Compound	System	Theory	Remark	Result
the aqueous cleavage of the Si-O bond of Si(OH)3-OH by H3PO4	no further explicit waters, etchant at 1 mol/L, an alternative to the lowest path found, associative path	ωB97M-V/C-PCM//B3LYP-D4	this method missed its lab check	Gibbs energy barrier at 25 °C (largest rise from the reactants or any minimum reached first) 60.0 kJ/mol
Nb-N cleavage by F⁻(aq) in NbO(OH)2-NHNbO(OH)2 (oxidized Nb nitride surface, cluster model)	3 further explicit waters, etchant at 1 mol/L, a path on which the metal first binds the new group	ωB97M-V/SMD//B3LYP-D4	this method missed its lab check; the metal has fewer neighbors than in many solids, so may react far more easily than its film; the metal may hold too few waters; ωB97M-V's barriers on metals are below measured ones; forms with a further bridge, which can be much lower, were left out	Gibbs energy barrier at 25 °C (largest rise from the reactants or any minimum reached first) 24.5 kJ/mol; log10 of the Eyring rate per bond in s⁻¹ (25 °C, 1 mol/L of etchant) 8.5
aqueous cleavage of the Ge-O bond of Ge(GeH3)3-OH (a cluster model of germanium) by OH⁻	3 further explicit waters, etchant at 1 mol/L, associative path	PBE0-D3(BJ)/SMD//B3LYP-D4	this method missed its lab check; rough, as its top isn't a saddle	Gibbs energy barrier at 25 °C (largest rise from the reactants or any minimum reached first) 40.2 kJ/mol; log10 of the Eyring rate per bond in s⁻¹ (25 °C, 1 mol/L of etchant) 5.7
aqueous-phase HF$_{2}$⁻ + Ge(OGeH$_{3}$)(GeH$_{3}$)$_{2}$-GeH$_{3}$ step cleaving the Ge-Ge bond (cluster representation of germanium with native oxide)	3 further explicit waters, etchant at 1 mol/L, direct path with no adduct	LC-ωPBE-D3(BJ)/SMD//B3LYP-D4	this method missed its lab check; ωB97M-V's barriers for Ge and SiGe are far above those from measured etch rates	Gibbs energy barrier at 25 °C (largest rise from the reactants or any minimum reached first) 141.0 kJ/mol; log10 of the Eyring rate per bond in s⁻¹ (25 °C, 1 mol/L of etchant) -11.9
breaking of the Sc-O bond in a cluster model of Sc$_{2}$O$_{3}$, ScCl$_{2}$(H$_{2}$O)-OSc(OH)$_{2}$(H$_{2}$O), by HF with H$_{3}$O⁺ participation in the aqueous phase	3 further explicit waters, etchant at 1 mol/L, its parts already together, an alternative to the lowest path found, a path on which the metal first binds the new group	PBE0-D3(BJ)/SMD//B3LYP-D4	this method missed its lab check; the metal has fewer neighbors than in many solids, so may react far more easily than its film; the metal may hold too few waters; ωB97M-V's barriers on metals are below measured ones; forms with a further bridge, which can be much lower, were left out	Gibbs energy barrier at 25 °C (largest rise from the reactants or any minimum reached first) 49.7 kJ/mol
aqueous cleavage of the Hf-O bond of Hf(OH)3-OTi(OH)3 (a cluster model of doped or mixed HfO2) by acid hydrolysis with H3O⁺	3 further explicit waters, etchant at 1 mol/L, hydrolysis	ωB97M-V/C-PCM//B3LYP-D4	this method missed its lab check; the metal has fewer neighbors than in many solids, so may react far more easily than its film; the metal may hold too few waters; ωB97M-V's barriers on metals are below measured ones; forms with a further bridge, which can be much lower, were left out	Gibbs energy barrier at 25 °C (largest rise from the reactants or any minimum reached first) 68.2 kJ/mol; log10 of the Eyring rate per bond in s⁻¹ (25 °C, 1 mol/L of etchant) 0.8
Si-H bond cleavage in Si(SiH$_{3}$)$_{3}$-H (Si cluster model) by aqueous HF	no further explicit waters, etchant at 1 mol/L, direct path with no adduct	ωB97M-V/C-PCM//B3LYP-D4	this method missed its lab check	Gibbs energy barrier at 25 °C (largest rise from the reactants or any minimum reached first) 179.3 kJ/mol; log10 of the Eyring rate per bond in s⁻¹ (25 °C, 1 mol/L of etchant) -18.6
the aqueous cleavage of the Hf-O bond of Hf(OH)3-OY(OH)2(H2O) (a cluster model of doped or mixed HfO2) by HCl	3 further explicit waters, etchant at 1 mol/L, its parts already together, a path on which the metal first binds the new group	ωB97M-V/C-PCM//B3LYP-D4	this method missed its lab check; the metal has fewer neighbors than in many solids, so may react far more easily than its film; the metal may hold too few waters; ωB97M-V's barriers on metals are below measured ones; forms with a further bridge, which can be much lower, were left out	Gibbs energy barrier at 25 °C (largest rise from the reactants or any minimum reached first) 54.5 kJ/mol; log10 of the Eyring rate per bond in s⁻¹ (25 °C, 1 mol/L of preassociated etchant) 3.3
the aqueous cleavage of the Si-C bond of Si(OSiH3)(OH)2-CH3 (a cluster model of a low-k organosilicate) by H3PO4	3 further explicit waters, etchant at 1 mol/L, an alternative to the lowest path found, dissociative path	PBE0-D3(BJ)/SMD//B3LYP-D4	this method missed its lab check; rough, as a constrained structure stands in for a saddle	Gibbs energy barrier at 25 °C (largest rise from the reactants or any minimum reached first) 169.9 kJ/mol
the aqueous oxidation of the Ge-Se bond of GeH2(OH)-SeGeH3 (a cluster model of GeSe) by H2O2	3 further explicit waters, etchant at 1 mol/L, an alternative to the lowest path found, multistep oxidation	LC-ωPBE-D3(BJ)/SMD//B3LYP-D4	this method missed its lab check	Gibbs energy barrier at 25 °C (largest rise from the reactants or any minimum reached first) 175.0 kJ/mol
Cl$_{2}$-mediated oxidation of the Si-Si bond of SiH$_{3}$-SiH$_{3}$ (cluster model for Si) in water	3 further explicit waters, etchant at 1 mol/L, one-step oxidation	r²SCAN-D4/SMD//B3LYP-D4	this method missed its lab check	Gibbs energy barrier at 25 °C (largest rise from the reactants or any minimum reached first) 77.8 kJ/mol; log10 of the Eyring rate per bond in s⁻¹ (25 °C, 1 mol/L of etchant) -0.8
Si(NH$_{2}$)(OH)$_{2}$-NH$_{2}$ + HO$_{2}$⁻ (O-O intact) in aqueous solution, Si-N bond cleavage (silicon nitride cluster model)	3 further explicit waters, etchant at 1 mol/L, associative path	ωB97M-V/C-PCM//B3LYP-D4	this method missed its lab check; ωB97M-V's Si-N barriers are far below those from measured etch rates	Gibbs energy barrier at 25 °C (largest rise from the reactants or any minimum reached first) 31.0 kJ/mol; log10 of the Eyring rate per bond in s⁻¹ (25 °C, 1 mol/L of etchant) 7.4
the aqueous cleavage of the Si-Si bond of SiH3-SiH3 (a cluster model of silicon) by F⁻	2 further explicit waters, etchant at 1 mol/L, associative path	DLPNO-CCSD(T)/CBS//B3LYP-D4 plus ωB97M-V/SMD solvation	this method missed its lab check; rough, as its top isn't a saddle	Gibbs energy barrier at 25 °C (largest rise from the reactants or any minimum reached first) 75.7 kJ/mol; log10 of the Eyring rate per bond in s⁻¹ (25 °C, 1 mol/L of etchant) -0.5
aqueous Ge-O scission with HF$_{2}$⁻ as the etching species (GeF$_{3}$-OGe(OH)$_{3}$ cluster for GeO$_{2}$)	3 further explicit waters, etchant at 1 mol/L, associative path	LC-ωPBE-D3(BJ)/SMD//B3LYP-D4	this method missed its lab check	Gibbs energy barrier at 25 °C (largest rise from the reactants or any minimum reached first, even off the path) 50.5 kJ/mol; log10 of the Eyring rate per bond in s⁻¹ (25 °C, 1 mol/L of etchant) 3.9
H$_{3}$PO$_{4}$-assisted hydrolysis of the Si-O bond in the Si(C$_{2}$H$_{5}$)(CH$_{3}$)$_{2}$-OSiH$_{3}$ cluster model of a silylated oxide or low-k film, in aqueous solution	3 further explicit waters, etchant at 1 mol/L, direct path with no adduct	ωB97M-V/C-PCM//B3LYP-D4	this method missed its lab check	Gibbs energy barrier at 25 °C (largest rise from the reactants or any minimum reached first) 110.7 kJ/mol; log10 of the Eyring rate per bond in s⁻¹ (25 °C, 1 mol/L of etchant) -6.6
aqueous cleavage of the In-O bond of In(OH)2(H2O)-OSn(OH)3 (a cluster model of an oxide of In, Ga, Zn or Sn, such as IGZO or ITO) by F⁻	3 further explicit waters, etchant at 1 mol/L, a path on which the metal first binds the new group	ωB97M-V/C-PCM//B3LYP-D4	this method missed its lab check; the metal has fewer neighbors than in many solids, so may react far more easily than its film; the metal may hold too few waters; ωB97M-V's barriers on metals are below measured ones; forms with a further bridge, which can be much lower, were left out	Gibbs energy barrier at 25 °C (largest rise from the reactants or any minimum reached first) 38.7 kJ/mol; log10 of the Eyring rate per bond in s⁻¹ (25 °C, 1 mol/L of etchant) 6.0
HF attack on a TaO(OH)$_{2}$-OTaO(OH)$_{2}$ cluster representing Ta$_{2}$O$_{5}$ with Ta–O bond rupture in aqueous medium	2 further explicit waters, etchant at 1 mol/L, an alternative to the lowest path found, a path on which the metal first binds the new group	PBE0-D3(BJ)/SMD//B3LYP-D4	this method missed its lab check; the metal has fewer neighbors than in many solids, so may react far more easily than its film; the metal may hold too few waters; ωB97M-V's barriers on metals are below measured ones; forms with a further bridge, which can be much lower, were left out	Gibbs energy barrier at 25 °C (largest rise from the reactants or any minimum reached first) 61.3 kJ/mol
the aqueous oxidation of the Si-H bond of Si(GeH3)3-H (a cluster model of SiGe) by H2O2 with HCl	3 further explicit waters, etchant at 1 mol/L, its parts already together, one-step oxidation	PBE0-D3(BJ)/SMD//B3LYP-D4	this method missed its lab check	Gibbs energy barrier at 25 °C (largest rise from the reactants or any minimum reached first) 115.4 kJ/mol; log10 of the Eyring rate per bond in s⁻¹ (25 °C, 1 mol/L of preassociated etchant) -7.4
the aqueous cleavage of the Si-O bond of SiF3-OSiH3 (a cluster model of SiO2) by H3PO4 with H3O⁺	3 further explicit waters, etchant at 1 mol/L, its parts already together, associative path	LC-ωPBE-D3(BJ)/SMD//B3LYP-D4	this method missed its lab check; rough, as its top isn't a saddle	Gibbs energy barrier at 25 °C (largest rise from the reactants or any minimum reached first) 58.7 kJ/mol; log10 of the Eyring rate per bond in s⁻¹ (25 °C, 1 mol/L of preassociated etchant) 2.5
the aqueous cleavage of the Si-Cl bond of Si(SiH3)3-Cl (a cluster model of silicon after a halogen's etch) by HF2⁻	1 further explicit water, etchant at 1 mol/L, associative path	PBE0-D3(BJ)/SMD//B3LYP-D4	this method missed its lab check; with so few waters the barrier may be far off	Gibbs energy barrier at 25 °C (largest rise from the reactants or any minimum reached first) 27.2 kJ/mol; log10 of the Eyring rate per bond in s⁻¹ (25 °C, 1 mol/L of etchant) 8.0
peracetic acid-mediated oxidation of the Si–H bond of SiH$_{2}$(GeH$_{3}$)-H (a molecular model of SiGe) in water	3 further explicit waters, etchant at 1 mol/L, an alternative to the lowest path found, one-step oxidation	ωB97M-V/C-PCM//B3LYP-D4	this method missed its lab check	Gibbs energy barrier at 25 °C (largest rise from the reactants or any minimum reached first) 146.4 kJ/mol
Si-H bond scission in Si(OSiH$_{3}$)$_{2}$(SiH$_{3}$)-H by OH⁻ with N(CH$_{3}$)$_{4}$⁺ in aqueous solution (model of silicon's native oxide)	3 further explicit waters, etchant at 1 mol/L, its parts already together, associative path	ωB97M-V/SMD//B3LYP-D4	this method missed its lab check	Gibbs energy barrier at 25 °C (largest rise from the reactants or any minimum reached first) 32.3 kJ/mol; log10 of the Eyring rate per bond in s⁻¹ (25 °C, 1 mol/L of preassociated etchant) 7.1
acid hydrolysis of the Si–N bond in the silicon nitride cluster model Si(NHSiH$_{3}$)F$_{2}$-NHSiH$_{3}$ by H$_{3}$O⁺ in aqueous solution	3 further explicit waters, etchant at 1 mol/L, a second alternative to the lowest path found, associative path	PBE0-D3(BJ)/SMD//B3LYP-D4	this method missed its lab check; ωB97M-V's Si-N barriers are far below those from measured etch rates	Gibbs energy barrier at 25 °C (largest rise from the reactants or any minimum reached first) 58.8 kJ/mol
aqueous cleavage of the Si-N bond of Si(OPO(OH)2)(OH)2-NHSiH3 (a cluster model of nitride in phosphoric acid) by HO2⁻ (keeping its O-O bond)	3 further explicit waters, etchant at 1 mol/L, associative path	r²SCAN-D4/SMD//B3LYP-D4	this method missed its lab check; ωB97M-V's Si-N barriers are far below those from measured etch rates	Gibbs energy barrier at 25 °C (largest rise from the reactants or any minimum reached first) 44.9 kJ/mol; log10 of the Eyring rate per bond in s⁻¹ (25 °C, 1 mol/L of etchant) 4.9
the aqueous cleavage of the Si-O bond of Si(OH)2F-OSi(OH)3 (a cluster model of SiO2) by F⁻	6 further explicit waters, etchant at 1 mol/L, associative path	ωB97M-V/SMD//B3LYP-D4	this method missed its lab check	Gibbs energy barrier at 25 °C (largest rise from the reactants or any minimum reached first) 60.2 kJ/mol; log10 of the Eyring rate per bond in s⁻¹ (25 °C, 1 mol/L of etchant) 2.3; log10 of the second-order Eyring rate constant per bond in L mol⁻¹ s⁻¹ (25 °C, dilute limit) 5.9
wet-etch step in which aqueous NH$_{2}$O⁻ breaks the Si-H bond of the silicon model cluster SiH$_{2}$(SiH$_{3}$)-H	3 further explicit waters, etchant at 1 mol/L, associative path	ωB97M-V/SMD//B3LYP-D4	this method missed its lab check	Gibbs energy barrier at 25 °C (largest rise from the reactants or any minimum reached first) 67.2 kJ/mol; log10 of the Eyring rate per bond in s⁻¹ (25 °C, 1 mol/L of etchant) 1.0; log10 of the second-order Eyring rate constant per bond in L mol⁻¹ s⁻¹ (25 °C, dilute limit) 1.0
aqueous oxidation of the Ge-Ge bond of Ge(OGeH3)(GeH3)2-GeH3 (a cluster model of germanium under its native oxide) by peracetic acid	3 further explicit waters, etchant at 1 mol/L, multistep oxidation	ωB97M-V/SMD//B3LYP-D4	this method missed its lab check; probably too high, as this functional overestimates saddles with a long O-O bond; ωB97M-V's barriers for Ge and SiGe are far above those from measured etch rates	Gibbs energy barrier at 25 °C (largest rise from the reactants or any minimum reached first) 103.5 kJ/mol; log10 of the Eyring rate per bond in s⁻¹ (25 °C, 1 mol/L of etchant) -5.3; log10 of the second-order Eyring rate constant per bond in L mol⁻¹ s⁻¹ (25 °C, dilute limit) -5.3
aqueous oxidation of the Si-Si bond of SiF-Si at a corner of a ten-atom cage cut from silicon and capped with H, as on a (111) face (a cluster model of silicon) by H2SO5	3 further explicit waters, etchant at 1 mol/L, its parts already together, one-step oxidation	r²SCAN-D4/SMD//B3LYP-D4	this method missed its lab check	Gibbs energy barrier at 25 °C (largest rise from the reactants or any minimum reached first) 75.2 kJ/mol; log10 of the Eyring rate per bond in s⁻¹ (25 °C, 1 mol/L of preassociated etchant) -0.4
attack of aqueous F⁻, accompanied by NH$_{4}$⁺, on SiCN (modeled by the Si(CH$_{2}$SiH$_{3}$)(OH)$_{2}$-NHSiH$_{3}$ cluster) with rupture of the Si–N bond	3 further explicit waters, etchant at 1 mol/L, its parts already together, associative path	PBE0-D3(BJ)/SMD//B3LYP-D4	this method missed its lab check; ωB97M-V's Si-N barriers are far below those from measured etch rates	Gibbs energy barrier at 25 °C (largest rise from the reactants or any minimum reached first) 53.5 kJ/mol; log10 of the Eyring rate per bond in s⁻¹ (25 °C, 1 mol/L of preassociated etchant) 3.4
aqueous-phase reaction of HF$_{2}$⁻ with Si(OH)$_{3}$-SiH(SiH$_{3}$)$_{2}$ (Si cluster model) that breaks the Si-Si bond	3 further explicit waters, etchant at 1 mol/L, associative path	ωB97M-V/SMD//B3LYP-D4	this method missed its lab check	Gibbs energy barrier at 25 °C (largest rise from the reactants or any minimum reached first) 46.0 kJ/mol; log10 of the Eyring rate per bond in s⁻¹ (25 °C, 1 mol/L of etchant) 4.7; log10 of the second-order Eyring rate constant per bond in L mol⁻¹ s⁻¹ (25 °C, dilute limit) 4.7
the aqueous cleavage of the Si-N bond of Si(NH2)3-N(CH3)SiH3 (a cluster model of SiCN) by HF with H3O⁺	3 further explicit waters, etchant at 1 mol/L, its parts already together, an alternative to the lowest path found, associative path	PBE0-D3(BJ)/SMD//B3LYP-D4	this method missed its lab check; rough, as a constrained structure stands in for a saddle; ωB97M-V's Si-N barriers are far below those from measured etch rates	Gibbs energy barrier at 25 °C (largest rise from the reactants or any minimum reached first) 54.3 kJ/mol
the aqueous cleavage of the Si-Si bond of SiH(SiH3)2-SiH3 (a cluster model of silicon) by HF2⁻	6 further explicit waters, etchant at 1 mol/L, associative path	PBE0-D3(BJ)/SMD//B3LYP-D4	this method missed its lab check; rough, as its top isn't a saddle	Gibbs energy barrier at 25 °C (largest rise from the reactants or any minimum reached first) 139.5 kJ/mol; log10 of the Eyring rate per bond in s⁻¹ (25 °C, 1 mol/L of etchant) -11.6